anatase HfO<sub>2</sub>; PBE; relative total energy (P21/c phase taken as zero): 1.02 meV atom⁻¹